{"formula": "N on O's site with added H near the interface of amorphous SiO2 on amorphous InGaZnO4 (model 2)", "case": "1.5 Å into the amorphous InGaZnO4 from interface 1", "xc": "HSE06", "remark": "one site in one model; the passivant doesn't stay bonded at the defect; a nearby site is lower; a lower state of another sort isn't counted; includes a wider rearrangement of the stack; an unsure charge correction; its depth differs with its charge; this method missed its lab check", "(+6/+5) charge transition level above the VBM of amorphous InGaZnO4 [eV]": 1.49, "(+6/0) charge transition level above the VBM of amorphous InGaZnO4 [eV]": 1.60}